Simulation summary

Crystal  Symmetry  Case  Functional  DOS near E_F (about ±0.4 eV) [states/eV per atom]
HfMoCN  P31m  substitutional Cr impurity at the Mo site (6-fold site), with 16.7% chromium  DFT-HSE06  0.315
Ti3Cu  Pm-3m  -  AM05  1.494
ScHfPd4Si2  Amm2  -  DFT (LDA)  0.492
cubic Laves phase lanthanum dialuminide  Fd-3m  substitutional Cd impurity at the Al site, 1 of 32 replaced  DFT-r2SCAN  0.516